{"compound": "aqueous Si-O scission with HF as the etching species (SiF3-OSiH3 cluster for SiO2)", "system": "microsolvated by 6 extra waters, 1 mol/L etchant, associative route", "method": "ωB97M-V/SMD//B3LYP-D4", "remark": "this method missed its lab check", "electronic energy of the fourth transition state relative to the separated reactants (Si-O breaks and H transfer) [kJ/mol]": -59.5, "electronic energy of the product complex relative to the separated reactants [kJ/mol]": -70.4}